wurtzite-structure Ga₀.₇₅Sc₀.₂₅N with 4.17% of its cation sites occupied by Y, stress-free, one quasi-random Ga34Sc12Y2N48 cell, uniform polarization reversal through the layered hexagonal structure / DFT-PBEsol / spontaneous polarization (half the charge switched along c) 117.5 μC/cm²
hydrogenated amorphous silicon-carbon alloy (a-SiC:H) with 42 at.% H (model composition Si₄₀C₄₄H₆₀), one CH4 molecule, at one cell's bottleneck, centred 1.52 Å from the nearest atom of the undisturbed glass, closest contact H to H 1.77 Å / transition-state theory on r2SCAN+rVV10 (remark: not checked against measurements; the glass is a bond-switching model; a lower path may be missing; uncertain by an order of magnitude or more; a real film may be far more permeable) / log10 of the permeability in mol/(m s Pa) (that cell's, dilute gas, 25 °C) -41.6 / log10 of the permeability in mol/(m s Pa) (that cell's, dilute gas, 200 °C) -31.9 / log10 of the permeability in mol/(m s Pa) (that cell's, dilute gas, 400 °C) -26.9
splitting of Ru(C₂H₅)F₄* into co-products RuF₄* and C₂H₅* on the (0001) face of ruthenium / optB88-vdW//rev-vdW-DF2 (remark: the same calculation in rev-vdW-DF2 missed its lab check; the saddle has no imaginary mode on a rigid slab; further bonds break past the saddle) / activation barrier from the adsorbed reactant 0.40 eV
the reaction SiFI* → SiF* + I* on Si-terminated tetragonal MoSi2(112) / optB88-vdW//rev-vdW-DF2 (remark: the same calculation in rev-vdW-DF2 missed its lab check) / activation barrier from the adsorbed reactant 0.08 eV
4H-silicon carbide, Coᵢ center, net spin 1 μB at charge 0 and 0 μB at charge -1 / DFT-r2SCAN (remark: one charge is never the lowest (negative U); such energies were too low in their lab check) / vertical emission energy if radiative (electron capture at charge 0) 0.91 eV / vertical photoionization energy (electron release from charge -1) 1.55 eV / vertical emission energy if radiative (hole capture at charge -1) 1.06 eV / vertical photoionization energy (hole release from charge 0) 1.70 eV
gas-phase reaction Y(NMe2)3 + NH3 → Y(NH2)(NMe2)2 + HNMe2 / transition-state theory on ωB97M-V//PBE0-D3(BJ) (remark: not checked against measurements; the saddle lies below the separated products; the reactants first form a complex; the barrier from the reactants' complex may be much higher) / log10 of the rate per molecule in s⁻¹ under 100 Pa of the co-reactant (400 °C) 6.6
Ga₂O₃ (amorphous), O atom (bonded to 3 Ga; 3.75 Å from the defect) at interstitial H (charge -1; as H on metal; nearest metals Ga at 1.6 Å, Ga at 2.1 Å, Ga at 2.8 Å, Ga at 2.8 Å and Ga at 3.5 Å) / DFT-r2SCAN (remark: not checked against measurements; a learned potential made the glass; usually not the lowest form at this charge; without the cell's charged background, about 0.2 eV higher per unit of positive charge; with the core hole its sign may differ) / initial-state O 1s binding-energy shift (relative to its element's mean in the defect-free film) -0.55 eV / initial-state O 1s binding-energy shift (relative to the same atom without the defect) 0.04 eV
otherwise H-covered Si(001)-2×1, with its top two layers of Ge, reaction Cl* + H* → HCl(g) (recombinative desorption) at neighbouring atoms of two dimers in one row (Ge-Cl and Ge-H), 2.36 nm² cell / HSE06-D3(BJ)//r2SCAN+rVV10 (remark: r2SCAN+rVV10 missed its lab check on barriers; the saddle may be that of another motion) / activation barrier 2.04 eV / reverse barrier (from the adsorbed products) 0.01 eV / overall barrier (largest rise from any state to a later one, desorption included) 2.41 eV
low-density non-crystalline InGaZnO₄ (mass density 5.24 g/cm³), O atom (bonded to 2 In and 2 Zn; 2.55 Å from the defect) at interstitial H (charge -1; as H on metal; nearest metals In at 1.8 Å, Zn at 2.0 Å, Zn at 2.4 Å, Zn at 2.5 Å and In at 3.2 Å) / DFT-r2SCAN (remark: such values missed their lab check; a learned potential made the glass; usually not the lowest form at this charge) / quadrupole coupling C_Q of ¹⁷O 2.16 MHz / field-gradient asymmetry η 0.80
Co (Fm-3m), free-standing 1 nm thick (111) film, 5 atomic layers, 300 K, current along [10-1] / DFT-PBEsol (remark: not checked against measurements; a lower magnetic state may have been missed) / ballistic conductance per width (Fermi level shifted by -0.2 eV) 15.3 G₀/nm / ballistic conductance per width (Fermi level shifted by -0.1 eV) 15.6 G₀/nm / ballistic conductance per width (Fermi level shifted by +0.1 eV) 17.6 G₀/nm / ballistic conductance per width (Fermi level shifted by +0.2 eV) 17.3 G₀/nm
wurtzite GaN (P63mc), Pd on Ga's site, net spin 2 μB at charge -1 and 1 μB at charge -2 / DD-r2SCAN (remark: such barriers missed their lab check, and real ones can be far lower) / classical capture barrier from the configuration-coordinate curves (electron capture at charge -1) 0.01 eV / Marcus capture barrier (electron capture at charge -1) 0.01 eV
H adatom on Ir(211) already carrying 9.1 NH species/nm², 1.09 nm² cell / optB88-vdW//rev-vdW-DF2 (remark: the same calculation in rev-vdW-DF2 missed its lab check on clean surfaces; the layer rearranges into a higher form than its reference, and a lower one may exist) / formation energy (against H2(g)) -0.25 eV / change in adsorption energy from the clean surface (positive if weaker) 0.46 eV
polar orthorhombic (Pca21) Hf₀.₅Zr₀.₅O₂ with Ba on 6.25% of the cation sites and compensating vacancies on 3.12% of the O sites, (001) film at -2% biaxial strain, one quasi-random Hf15Zr15Ba2O62 cell / DFT-r2SCAN (remark: not checked against measurements) / lattice constant a 5.206 Å / lattice constant b 4.950 Å / lattice constant c 5.205 Å
SiMe2(NMe2)2 adsorbed on β-Si3N4(0001) with 6.0 F and 6.0 NH per nm², coverage 0.67 per nm², intact / rev-vdW-DF2//r2SCAN+rVV10 (remark: not checked against measurements) / adsorption energy (negative if bound) -0.42 eV
gaseous Zr(NMe2)2⁺, doublet, cation of: bis(dimethylamido)zirconium / ωB97X-D3(BJ) / Hirshfeld charge on the Zr atom 0.81 e / Hirshfeld charge on each dimethylamido ligand 0.09 e / Hirshfeld spin population on the Zr atom 0.93 / Hirshfeld spin population on each dimethylamido ligand 0.04
the aqueous conversion of [Mn(SO4)(H2O)5] (octahedral, sextet, ligand bound by 1 sulfuryl O) to [Mn(SO4)(H2O)4] (octahedral, sextet, ligand bound by 2 sulfuryl O), balanced by liquid water; ligand, in any protonation state: sulfate / LC-ωPBE-D3(BJ)/SMD//B3LYP-D4 with no outer waters (remark: not checked against measurements) / standard Gibbs energy change at 25 °C 5.9 kJ/mol
bare W(110), (diisopropylamino)silane adsorbed on a full inhibitor layer of (dimethylamino)trimethylsilane (bound by SiMe3(NMe2) → SiC5H14N* + ½ H2; 2.0 per nm²), less one molecule per cell,, 1.48 nm² cell / transition-state theory on r2SCAN+rVV10 (remark: not checked against measurements; with estimated vibrations) / Arrhenius activation energy of molecular desorption (250 °C) 3.64 eV / log10 of the prefactor of molecular desorption in s⁻¹ (250 °C) 18.7 / log10 of the rate constant of molecular desorption in s⁻¹ (150 °C) -24.6 / log10 of the rate constant of molecular desorption in s⁻¹ (250 °C) -16.3 / log10 of the rate constant of molecular desorption in s⁻¹ (350 °C) -10.7
amorphous SiO₂ with 4.1 OH/nm², reaction [C4H12NSi]* + Mo(C6H6)2 → [C4H12NSi]Mo(C6H6)* + C6H6 at a full inhibitor layer of bis(dimethylamino)dimethylsilane (bound by SiMe2(NMe2)2 + H* → SiC4H12N* + C2H7N; 2.1 per nm²), less one molecule per cell,, 1.45 nm² cell / r2SCAN+rVV10 (remark: not checked against measurements; a structure isn't fully relaxed; from a constrained structure, not a true saddle; one patch of a glass that a learned potential made; the reference layer relaxed to a lower form; the slab has a lower form) / transition-state energy (relative to the separated reactants) 1.92 eV
diamond-cubic Ge (Fd-3m), In on Ge's site, charge -1, no free-carrier scattering, 1e20 defects/cm³ / PBEsol (partly with r2SCAN force constants) + T-matrix and Boltzmann transport (remark: the same calculation in r2SCAN missed its lab check on dopants that give free carriers; the host's gap nearly or wholly closes in this functional) / reduction of the lattice thermal conductivity at 300 K 27 % / added thermal resistivity at 300 K 7.3 m K/kW
Ag (Fm-3m), interstitial F, in the lowest form on its migration path / DFT-PBEsol (remark: this method missed its lab check) / isotropic principal value of the elastic dipole (positive if it expands the crystal) 12.5 eV
the gas-phase dissociation CuCp(py) → Cu(py) + Cp, py: pyridine / ωB97M-V//ωB97X-D3(BJ) (remark: not checked against measurements) / bond dissociation energy at 0 K 3.33 eV
gaseous MoCp(OH)2⁺, singlet, cation of: (cyclopentadienyl)dihydroxomolybdenum / B2GP-PLYP-D3(BJ)//ωB97X-D3(BJ) (remark: a ground state's spin is unsure) / electronic energy of the triplet relative to the singlet 0.20 eV
N on O's site in amorphous Ga-Zn oxide (Ga:Zn = 2:1), at an O site originally bonded to Ga at 1.86 Å, Ga at 1.92 Å, Ga at 2.02 Å / DFT-HSE06 (remark: a learned potential made the glass; not checked against measurements, and a related check on crystals missed; a single hole may be bound too weakly; one site in one model) / transition level below conduction band (0/-1) 1.45 eV / transition level above valence band (0/-1) 1.29 eV
antipolar orthorhombic (Pbca) ZrO2 with Al on 6.25% of the cation sites, Gd on 6.25% of the cation sites and compensating vacancies on 3.12% of the O sites, stress-free, one quasi-random Zr28Al2Gd2O62 cell / DFT (LDA) (remark: not checked against measurements; a more distorted form of the stress-free polar phase is lower) / energy relative to the polar Pca21 phase -26.0 meV per formula unit